First-principles data

PET-OMAD-S+D3(BJ) (machine-learned potential) gives InSb3STe3Se2 (space group Cm) a Voigt–Reuss–Hill shear modulus of 20.59 GPa, a modulus of elasticity (Hill average) of 54.04 GPa, a highest zone-center phonon frequency of the computed cell of 197.2 cm-1, a ΔH_mix relative to InSb3STe5 (Cm) and InSb3SSe5 (Cm) of -9.704 meV atom⁻¹ and a Hill-averaged Poisson ratio of 0.312.
MACE-MPA-0 (machine-learned potential) predicts that Na2TlCl3 (space group Immm) has a Voigt–Reuss–Hill shear modulus of 7.85 GPa, a modulus of elasticity (Hill average) of 20.83 GPa, a Hill-averaged Poisson ratio of 0.326, a polycrystalline P-wave velocity of 2.932 km s⁻¹, a vt (polycrystal) of 1.490 km s⁻¹ and a Debye temperature (elastic) of 163.9 K.
PET-OMat-S (machine-learned potential) gives Sc2CuGa3 (space group P3m1) a Voigt–Reuss–Hill shear modulus of 61.26 GPa, a modulus of elasticity (Hill average) of 148.3 GPa, a C11 of 174.5 GPa, a C12 of 61.52 GPa, a C13 of 42.24 GPa and a C33 of 137.3 GPa.
PET-OMat-S (machine-learned potential) predicts that SrCaN2H (space group P-1) has a Voigt–Reuss–Hill shear modulus of 23.99 GPa, a modulus of elasticity (Hill average) of 61.24 GPa, a highest zone-center phonon frequency of the computed cell of 1243 cm-1, a ΔH_mix relative to Sr2N2H (C2/c) and Ca2N2H (C2/c) of 11.63 meV atom⁻¹, a Hill-averaged Poisson ratio of 0.277 and a polycrystalline P-wave velocity of 4.969 km s⁻¹.
PET-OMAD-S (machine-learned potential) gives CaWO4 (space group P2/c) a Voigt–Reuss–Hill shear modulus of 33.44 GPa, a modulus of elasticity (Hill average) of 88.09 GPa, a total energy with respect to the I41/a structure of 7.66 meV atom⁻¹, a Hill-averaged Poisson ratio of 0.317, a polycrystalline P-wave velocity of 4.460 km s⁻¹ and a vt (polycrystal) of 2.307 km s⁻¹. In experiments on CaWO4 (I41/a), the shear modulus is 37 GPa and the Young's modulus is 96 GPa. In experiments on CaWO4 (tetragonal, I41/a), the Poisson's ratio is 0.299 (293 K, Hill average of single-crystal elastic constants), the longitudinal speed of sound is 4.553 km/s (295 K, Hill average of single-crystal elastic constants) and the transverse speed of sound is 2.466 km/s (293 K, Hill average of measured adiabatic single-crystal elastic constants).
MACE-MPA-0 (machine-learned potential) gives Ta2VMnCo2 (space group C2/m) a Voigt–Reuss–Hill shear modulus of 78.34 GPa, a modulus of elasticity (Hill average) of 207.6 GPa, a Hill-averaged Poisson ratio of 0.325, a polycrystalline P-wave velocity of 4.981 km s⁻¹, a vt (polycrystal) of 2.536 km s⁻¹ and a Debye temperature (elastic) of 357.0 K.
PBEsol gives KNaMg2Ge4O10F2 (space group C2/m) a Voigt–Reuss–Hill shear modulus of 24.36 GPa, a modulus of elasticity (Hill average) of 62.17 GPa, a Hill-averaged Poisson ratio of 0.276, a polycrystalline P-wave velocity of 4.630 km s⁻¹ and a vt (polycrystal) of 2.576 km s⁻¹.
PET-OMat-S (machine-learned potential) predicts that Mn2IrGe (space group P4/mmm) has a Voigt–Reuss–Hill shear modulus of 70.78 GPa, a modulus of elasticity (Hill average) of 181.9 GPa, a C11 of 194.0 GPa, a C12 of 115.6 GPa, a C13 of 100.0 GPa and a C33 of 255.5 GPa.
PET-OMAD-S (machine-learned potential) gives Al4AsP3 (space group P3m1) a Voigt–Reuss–Hill shear modulus of 39.14 GPa, a modulus of elasticity (Hill average) of 101.0 GPa, a C11 of 138.2 GPa, a C12 of 60.45 GPa, a C13 of 42.15 GPa and a C33 of 154.4 GPa.
r²SCAN gives tetragonal perovskite PbTiO3 a Voigt–Reuss–Hill shear modulus of 41.31 GPa, a modulus of elasticity (Hill average) of 103.6 GPa, a C11 of 238.8 GPa, a C12 of 104.3 GPa, a C13 of 72.59 GPa and a C33 of 41.61 GPa. As measured, it has a Young's modulus of 81 GPa (298 K), a C11 of 237 GPa (tetragonal), a C12 of 101 GPa (single crystal, Brillouin scattering), a C13 of 77 GPa (single crystal, Brillouin scattering) and a C33 of 70 GPa (single crystal, Brillouin scattering).
PBEsol predicts that Ga2Al2B2Sb5P (space group C2) has a Voigt–Reuss–Hill shear modulus of 37.19 GPa, a modulus of elasticity (Hill average) of 94.35 GPa, a highest zone-center phonon frequency of the computed cell of 531.9 cm-1, a ΔH_mix relative to GaAlBP3 (Imm2) and GaAlBSb3 (Imm2) of 49.15 meV atom⁻¹, a Hill-averaged Poisson ratio of 0.268 and an empirically estimated Vickers hardness of 5.616 GPa.
r²SCAN gives Ge3TiO8 (space group P2/m) a Voigt–Reuss–Hill shear modulus of 141.6 GPa, a modulus of elasticity (Hill average) of 356.5 GPa, a Hill-averaged Poisson ratio of 0.259, a polycrystalline P-wave velocity of 8.775 km s⁻¹ and a vt (polycrystal) of 5.003 km s⁻¹.